Crystal, System, Functional, Remark, Result
reaction CH₃COOH + Si(OH)₃(NH₂) → Si(OH)₃(OC(O)(CH₃)) + NH₃ in aqueous solution, "purely implicit solvation in pure water, undissociated molecules at 1 M", DLPNO-CCSD(T)/CBS//B3LYP-D4 plus ωB97M-V/SMD solvation, checked against only a few measurements, Gibbs energy of reaction at 25 °C -22.3 kJ/mol
aqueous-phase reaction between H₂O₂ and GeF₃(GeH₃) forming H₂O and GeF₃(OGeH₃), "purely implicit solvation in pure water, undissociated molecules at 1 M", PBE0-D3(BJ)/SMD//B3LYP-D4, checked against only a few measurements, Gibbs energy of reaction at 25 °C -316.1 kJ/mol
aqueous-phase reaction between H₂O₂ and GeH₂(SiH₃)₂ forming GeH₂(OOH)(SiH₃) and SiH₄, "purely implicit solvation in pure water, undissociated molecules at 1 M", LC-ωPBE-D3(BJ)/SMD//B3LYP-D4, checked against only a few measurements, Gibbs energy of reaction at 25 °C 13.7 kJ/mol
aqueous reaction H2SO4 + Ga(OH)2(OGa(OH)2(H2O))(H2O) → S(O)2(OH)(OGa(OH)2(H2O)) + Ga(OH)3(H2O), "purely implicit solvation in pure water, undissociated molecules at 1 M", PBE0-D3(BJ)/SMD//B3LYP-D4, checked against only a few measurements, Gibbs energy of reaction at 25 °C -14.7 kJ/mol
aqueous-phase reaction between HCl and Si(OH)(OSiH₃)₃ forming SiH₃(OH) and SiCl(OH)(OSiH₃)₂, "purely implicit solvation in pure water, undissociated molecules at 1 M", r2SCAN-D4/SMD//B3LYP-D4, checked against only a few measurements, Gibbs energy of reaction at 25 °C 16.4 kJ/mol
aqueous-phase reaction between Si(CH₃)(NH₂)₂(NHSiH₃) and H₂O forming Si(OH)(CH₃)(NH₂)₂ and SiH₃(NH₂), "purely implicit solvation in pure water, undissociated molecules at 1 M", ωB97M-V/SMD//B3LYP-D4, checked against only a few measurements, Gibbs energy of reaction at 25 °C -41.6 kJ/mol; electronic energy of reaction -27.0 kJ/mol
aqueous-phase reaction between CH₃C(O)OOH and Ge(OH)₃(SnH₃) forming CH₃COOH and Ge(OH)₃(OSnH₃), "purely implicit solvation in pure water, undissociated molecules at 1 M", r2SCAN-D4/SMD//B3LYP-D4, checked against only a few measurements, Gibbs energy of reaction at 25 °C -344.4 kJ/mol
aqueous-phase reaction H₂O + SiF₃(CH(SiH₃)₂) → SiF₃(OH) + SiH₃(CH₂SiH₃), "purely implicit solvation in pure water, undissociated molecules at 1 M", ωB97M-V/SMD//B3LYP-D4, checked against only a few measurements, Gibbs energy of reaction at 25 °C -83.0 kJ/mol; electronic energy of reaction -66.2 kJ/mol
reaction H₃PO₄ + SiH(OH)(SiH₃)₂ → P(O)(OH)₂(OSiH(OH)(SiH₃)) + SiH₄ in aqueous solution, "purely implicit solvation in pure water, undissociated molecules at 1 M", LC-ωPBE-D3(BJ)/SMD//B3LYP-D4, checked against only a few measurements, Gibbs energy of reaction at 25 °C -95.1 kJ/mol
aqueous-phase reaction between HF and InCl₂(PH₂)(H₂O) forming PH₃ and InFCl₂(H₂O), "purely implicit solvation in pure water, undissociated molecules at 1 M", ωB97M-V/C-PCM//B3LYP-D4, checked against only a few measurements, Gibbs energy of reaction at 25 °C 1.9 kJ/mol
aqueous reaction H2O + H16OSi10 (SMILES O[SiH]1[SiH]2[SiH2][SiH]3[SiH2][SiH]([SiH2]2)[SiH2][SiH]1[SiH2]3) → H18O2Si10 (SMILES O[SiH](O)[SiH]1[SiH2][SiH]2[SiH2][SiH2][SiH2][SiH]([SiH2]2)[SiH2]1), "purely implicit solvation in pure water, undissociated molecules at 1 M", r2SCAN-D4/SMD//B3LYP-D4, checked against only a few measurements, Gibbs energy of reaction at 25 °C -53.5 kJ/mol
aqueous-phase reaction between HBr and Ga(OH)₂(SbH₂)(H₂O) forming GaBr(OH)₂(H₂O) and SbH₃, "purely implicit solvation in pure water, undissociated molecules at 1 M", LC-ωPBE-D3(BJ)/SMD//B3LYP-D4, checked against only a few measurements, Gibbs energy of reaction at 25 °C -71.8 kJ/mol
aqueous-phase reaction of Al(OH)₂(OAlF₂(H₂O))(H₂O) with H₂O to give AlF₂(OH)(H₂O) and Al(OH)₃(H₂O), "purely implicit solvation in pure water, undissociated molecules at 1 M", r2SCAN-D4/SMD//B3LYP-D4, checked against only a few measurements, Gibbs energy of reaction at 25 °C 40.7 kJ/mol
aqueous reaction Si(OH)2(OSiH3)(CH=CH2) + H2O → Si(OH)3(CH=CH2) + SiH3(OH), "purely implicit solvation in pure water, undissociated molecules at 1 M", PBE0-D3(BJ)/SMD//B3LYP-D4, checked against only a few measurements, Gibbs energy of reaction at 25 °C 5.9 kJ/mol
aqueous-phase reaction between Si(OH)₃(CH₂CH₃) and HF forming CH₃(CH₃) and SiF(OH)₃, "purely implicit solvation in pure water, undissociated molecules at 1 M", ωB97M-V/C-PCM//B3LYP-D4, checked against only a few measurements, Gibbs energy of reaction at 25 °C -145.0 kJ/mol
the aqueous reaction H2O + SiH(OH)(SiH3)(SnH3) → Si(OH)2(SiH3)(SnH3) + H2, "undissociated molecules at 1 mol/L in pure water, no explicit solvent", ωB97M-V/SMD//B3LYP-D4, checked against only a few measurements, Gibbs energy of reaction at 25 °C -74.1 kJ/mol; electronic energy of reaction -61.2 kJ/mol
aqueous-phase reaction between NH₂OH and Si(OH)₄ forming Si(OH)₃(ONH₂) and H₂O, "purely implicit solvation in pure water, undissociated molecules at 1 M", ωB97M-V/SMD//B3LYP-D4, checked against only a few measurements, Gibbs energy of reaction at 25 °C 14.0 kJ/mol; electronic energy of reaction 3.4 kJ/mol
aqueous-phase reaction between H₂O and SiF₂(OH)(CH₂SiH₃) forming SiH₃(CH₃) and SiF₂(OH)₂, "purely implicit solvation in pure water, undissociated molecules at 1 M", DLPNO-CCSD(T)/CBS//B3LYP-D4 plus ωB97M-V/SMD solvation, checked against only a few measurements, Gibbs energy of reaction at 25 °C -90.6 kJ/mol
reaction H₃PO₄ + Ti(OH)₃(NH₂) → NH₃ + Ti(OH)₃(OP(O)(OH)₂) in water, "purely implicit solvation in pure water, undissociated molecules at 1 M", DLPNO-CCSD(T)/CBS//B3LYP-D4 plus ωB97M-V/SMD solvation, checked against only a few measurements, Gibbs energy of reaction at 25 °C 3.9 kJ/mol
the aqueous reaction HF + SiF2(OH)2 → H2O + SiF3(OH), "undissociated molecules at 1 mol/L in pure water, no explicit solvent", r2SCAN-D4/SMD//B3LYP-D4, checked against only a few measurements; the continuum hydrates HF too weakly, Gibbs energy of reaction at 25 °C -22.8 kJ/mol
aqueous-phase reaction between HF and In(OH)₂(PH₂)(H₂O) forming PH₃ and InF(OH)₂(H₂O), "purely implicit solvation in pure water, undissociated molecules at 1 M", ωB97M-V/C-PCM//B3LYP-D4, checked against only a few measurements, Gibbs energy of reaction at 25 °C -15.3 kJ/mol
reaction SiF(NHSiH₃)₃ + H₂SO₄ → SiH₃(NH₂) + SiF(NHSiH₃)₂(OS(O)₂(OH)) in water, "purely implicit solvation in pure water, undissociated molecules at 1 M", ωB97M-V/C-PCM//B3LYP-D4, checked against only a few measurements, Gibbs energy of reaction at 25 °C -26.8 kJ/mol
aqueous-phase reaction between HF and GeHF₂(GeH₃) forming GeF₃(GeH₃) and H₂, "purely implicit solvation in pure water, undissociated molecules at 1 M", LC-ωPBE-D3(BJ)/SMD//B3LYP-D4, checked against only a few measurements; the continuum hydrates HF too weakly, Gibbs energy of reaction at 25 °C -41.8 kJ/mol
the aqueous reaction NH3 + Si(OH)3(NHSiH3) → SiH3(NH2) + Si(OH)3(NH2), "undissociated molecules at 1 mol/L in pure water, no explicit solvent", ωB97M-V/SMD//B3LYP-D4, checked against only a few measurements, Gibbs energy of reaction at 25 °C 6.9 kJ/mol; electronic energy of reaction 13.9 kJ/mol